First-principles data

Mg$_5$Zn (Pmma) | DFT (PBEsol) | electronic density of states near the Fermi level (within about 0.4 eV) 0.366 states/eV per atom